First-principles data

surface reaction SiF2I_ads → SiFI_ads + F_ads on Ti5Si3(0001), Si/Ti termination
functional: RPBE//rev-vdW-DF2
remark: not checked against measurements; the program warned about an electronic state
surface reaction energy ΔE, each adsorbate in its own cell: -0.82 eV

amorphous mixed oxide of indium, gallium and zinc in the atomic proportions 2:1:2, O atom (bonded to 2 In and 1 Zn; 3.99 Å from the defect) at an O vacancy holding one H (charge -1; as H on metal; the missing O was bonded to 1 In, 1 Ga and 1 Zn; nearest metals Ga at 1.5 Å, Zn at 1.9 Å, In at 2.0 Å, Zn at 3.4 Å and Zn at 3.7 Å)
functional: LAK on r2SCAN geometries
remark: such values missed their lab check; a learned potential made the glass; it may ionize in a larger cell; metals trap two of the electrons, and in HSE06 such forms are almost never as stable as charge +1
C_Q (e²qQ/h) of ¹⁷O: 4.50 MHz

Ca/Nb co-substituted Pca2₁ HfO2 (Ca on 6.25% of cation sites, Nb on 12.5% of cation sites), stress-free, one quasi-random Hf26Nb4Ca2O64 cell
functional: DFT (PBEsol)
remark: linear only in small fields
tr(ε^S)/3 (static, relative): 26.1
εa at fixed strain (static, long axis): 22.1
low-frequency dielectric constant along [010], clamped cell: 30.8
static dielectric tensor component ε33 at fixed strain, with 3 along the polar axis c: 25.2

NbN [P-6m2], Ni on Nb's site, rich limits set by the pure elements or spontaneous vacancies, ignoring other compounds
functional: RPBE on r2SCAN geometries
remark: not checked against measurements
Ni impurity formation energy in the Nb-rich limit, referenced to bulk Ni: 3.21 eV
Ni impurity formation energy in the N-rich limit, referenced to bulk Ni: 1.30 eV

4H-silicon carbide [P6_3mc], pair made of Ge substituting for Si and Al substituting for Si (Ge_Si–Al_Si), 4H polytype, charge 0, spin 1/2, on the hexagonal site of Si and the hexagonal site of Si, about C1 symmetry, nucleus: Al with 4 C at 1.96 to 2.01 Å, part of the defect, 2.01 Å from the atom with the most spin
functional: PBEsol on HSE06 geometries
remark: probably depends on the cell's size; the isotropic part lacks core polarization
²⁷Al Fermi contact coupling A_iso: -8.77 MHz
axial part b of the aluminum-27 hyperfine interaction (A∥ = A_iso + 2b): 4.35 MHz

amorphous In-Zn oxide (In:Zn = 1:2), O atom (bonded to 4 Zn at 1.93 to 2.00 Å), defect-free, quenched sample 6
functional: r2SCAN with semicore states
remark: such values missed their lab check; a learned potential made the glass
C_Q (e²qQ/h) of ¹⁷O: 2.43 MHz

hexagonal boron nitride, pair made of Mg substituting for B and antisite B on the N sublattice (Mg_B–B_N), at the measured lattice, charge +2, spin 1/2, about Cs symmetry, nucleus: B with 3 N at 1.53 to 1.62 Å, part of the defect and with the most spin
functional: r2SCAN on HSE06 geometries
atomic spin population (Voronoi partitioning): 0.467 electrons

wurtzite zinc(II) oxide [P6_3mc], Rh substituting for Zn (Rh_Zn), charge +1, spin 1, about C3v symmetry, nucleus: O with 3 Zn at 1.97 to 2.01 Å and 1 Rh at 2.04 Å, 2.04 Å from the atom with the most spin, mean of 3 alike
functional: r2SCAN on HSE06 geometries
remark: in a test radical the isotropic part was over 25% off the all-electron value
a_iso(¹⁷O): -33.3 MHz
¹⁷O anisotropic hfi parameter (A∥ − a)/2: -7.18 MHz

the intermediate in the aqueous cleavage of the Si-O bond of Si(OH)3-OSi(NH2)3 (a cluster model of silicon oxynitride) by HF with H3O⁺, 3 further explicit waters, etchant at 1 mol/L, its parts already together, associative path; at this point: adduct
functional: ωB97M-V/SMD//B3LYP-D4
Wiberg bond index of the Si–O bond to the leaving group: 0.52
IAO net charge q(Si) of the central atom: 1.93 e
charge of the departing O atom in the intrinsic atomic orbital basis: -1.00 e
Wiberg bond index of the newly formed Si–F bond: 0.48

free-standing (001)-cut membrane of rutile-structured TiO2 (P42/mnm) comprising 10 cationic layers, 2×2 cell, with 2 × (3 O replaced by 2 N) on each face per 84 Å² cell
functional: r2SCAN+rVV10
remark: the same calculation in HSE06 missed its lab check; the k-mesh can miss a band edge
IP (bulk VBM, higher-vacuum-level side): 6.32 eV
ionization energy (IE) from the bulk VBM to the lower of the two faces' vacuum levels: 5.90 eV

diamond (carbon), Mg at a substitutional site (Mg_C), neutral, 2 unpaired electrons, 1e20 defects/cm³
functional: r2SCAN + T-matrix and Boltzmann transport
remark: this method missed its lab check; leaves out scattering by the defect's spin or reorientation; rough, as its spin state depends on the k-points; rough, as a distortion around the defect is nearly unstable; sensitive to a small gap between the defect's levels
lattice contribution to the thermal conductivity at 200 K: 308 W/(m·K)
lattice contribution to the thermal conductivity at 400 K: 282 W/(m·K)
lattice contribution to the thermal conductivity at 600 K: 285 W/(m·K)

H2O* → OH* + H* on Cp-precovered Ru(10-15) (1.8 Cp/nm²), 1.69 nm² cell
functional: optB88-vdW//rev-vdW-DF2
remark: the same calculation in rev-vdW-DF2 missed its lab check on clean surfaces' barriers
Ea from the adsorbed reactant: 0.65 eV
reverse barrier height, Eb,rev, from products at infinite separation on the surface: 1.65 eV